Computed values

## isolated neutral V–Sb atom pair, zero of energy at infinitely separated atoms, lowest electronic state obtained
scalar-relativistic LDA results
remark: not checked against measurements
V(r = 1.2 Å): 69.77 eV
V(r = 1.3 Å): 44.79 eV
V(r = 1.4 Å): 28.63 eV
V(r = 1.5 Å): 17.80 eV
V(r = 1.6 Å): 10.62 eV
V(r = 1.8 Å): 2.395 eV

## the aqueous cleavage of the Si-O bond of Si(CH=CH2)(OH)2-OSiH3 (a cluster model of a low-k film or a silane's monolayer) by H3PO4, 3 further explicit waters, etchant at 1 mol/L, a second alternative to the lowest path found, associative path
LC-ωPBE-D3(BJ)/SMD//B3LYP-D4 results
remark: this method missed its lab check
overall free-energy barrier ΔG‡ (25 °C, largest climb from the reactants or any earlier minimum): 87.9 kJ mol⁻¹

## an N vacancy near the interface of Al2O3 on Al0.25Ga0.75N(0001), 1.5 Å into the Al0.25Ga0.75N from interface 1, the Ga face, (0001), of Al0.25Ga0.75N against Al2O3, at a site bonded to 1 Al + 3 Ga
TASK results
remark: one site in one model; the defect moves or rebonds away from this site; the same calculation in HSE06 missed its lab check
Et − Ev (+1/-1), Al0.25Ga0.75N: 3.41 eV

## hydroxylated m-ZrO2(-111) with 4.5 bridging OH groups per nm², reaction O-H* + O-HfCl3* → (O)2HfCl2* + HCl (later ligand exchange; following O-H* + HfCl4 → O-HfCl3* + HCl; the grafted Hf is bonded to two O and one OH of the surface), periodic surface cell, 1.33 nm²
r2SCAN+rVV10 results
remark: the saddle may be that of another motion
R(H-Cl) in the transition-state geometry, new bond: 1.30 Å
transition-state interatomic distance of the O–H bond broken in the reaction: 2.40 Å
transition-state interatomic distance of the Hf–Cl bond broken in the reaction: 2.81 Å
lower bound on the magnitude of the imaginary frequency at the transition state: 228 cm^-1

## wet-etch step in which aqueous HF and H3O⁺ together break the Ge-O bond of the SiGe oxide model Ge(OH)3-OSiH3, 3 extra explicit H2O, [preassociated etchant] = 1 M, associative mechanism
B3LYP-D4/C-PCM results
remark: this method missed its lab check
Gibbs free energy rise ΔG (25 °C, between the two barrier-defining points of ωB97M-V): 34.1 kJ mol⁻¹

## neodymium-doped Hf0.5Zr0.5O2 in the polar Pca2_1 phase, Nd on 12.5% of cation sites with compensating V_O on 3.12% of O sites, fully relaxed, one Hf14Zr14Nd4O62 special quasirandom structure (SQS), single-domain, x_1 along the long axis and x_3 along P, with P referenced to fluorite
DFT-LDA results
remark: not checked against measurements
C11: 342 GPa
C22: 374 GPa
C33: 372 GPa
C23: 139 GPa
C13: 131 GPa
C12: 155 GPa

## a-Si3N4 with 4.3 NH2/nm² and 4.3 NH/nm², reaction N-H* + SiMe3(NEt2) → N-SiMe3* + HNEt2 (SiMe3(NEt2) = (diethylamino)trimethylsilane), 1.16 nm² supercell, gas pressure 10 Pa
transition-state theory on optB88-vdW//r2SCAN+rVV10 results
remark: r2SCAN+rVV10 missed its lab check on sticking probabilities; its edge-sharing tetrahedra may be unusually reactive; one patch of a glass that a learned potential made; the slab has a lower form
log10 of the net rate per site in s⁻¹ at 150 °C, for this reaction in the absence of competing ones: -10.3
log10 of the net rate per site in s⁻¹ at 250 °C, for this reaction in the absence of competing ones: -9.0
log10 of the net rate per site in s⁻¹ at 350 °C, for this reaction in the absence of competing ones: -8.1
log10 of the net rate per site in s⁻¹ at 450 °C, for this reaction in the absence of competing ones: -7.4

## gaseous 1,2,4,5-C6H2F4⁻, doublet, anion of: 1,2,4,5-tetrafluorobenzene
ωB97X-D3(BJ) results
remark: the ion is at best metastable
vibrational zero-point energy: 1.729 eV

## formation of CH3CHOH* and H* from CH3CH2OH* on the Ru(0001) slab with EtCp preadsorbed at a surface density of 1.9 nm⁻², cell cross-section 1.59 nm^2
RPBE//rev-vdW-DF2 results
remark: not checked against measurements
reaction energy for separately adsorbed reactants and products: -0.26 eV

## N vacancy near the interface of SiO2 on Si3N4, site in the amorphous Si3N4 film, 3.1 Å off interface 1, CN = 3 (Si)
TASK results
remark: one site in one model; the same calculation in HSE06 missed its lab check
U_eff (q = +2): -0.50 eV
U_eff (q = +1): 1.84 eV
U_eff (q = 0): 0.92 eV

## model structure 3 for the SiO2-on-Si(001) system, Si atom (bonded to 3 Si at 2.31 to 2.38 Å; 0.0 Å from the defect's centre; 0.7 Å into the Si from the interface) at a Si dangling bond (backed by three Si, a centre of the Pb family) (charge -1; 0.7 Å into the Si from the interface) in a stack
PBEsol ΔSCF on HSE06 geometries results
remark: atoms' shifts narrowly missed their lab check; one small model of the interface; the frozen core made Si's shifts 12% too large in test molecules
Si 2p BE shift vs. the same atom without the defect: -1.31 eV
initial-state contribution to the Si 2p core-level shift relative to the same atom without the defect: -1.07 eV
final-state contribution to the Si 2p core-level shift relative to the same atom without the defect: -0.24 eV

## indium gallium zinc oxide InGaZnO4 (P2/m), Si_Ga–O_i complex, Ga and Zn ordered in rows, charge -1, C1 symmetry, local vibrational mode: the 4th highest of 4, mainly a stretch of O-Si
DFT (r2SCAN) results
remark: its lab check passed, but had no case like this
harm. freq.: 752 cm^-1
harmonic LVM frequency ω with ³⁰Si instead of ²⁸Si as the defect Si atom: 747 cm^-1
harmonic wavenumber after ¹⁶O → ¹⁸O isotopic substitution of one oxygen atom 1.72 Å from the defect's silicon: 730 cm^-1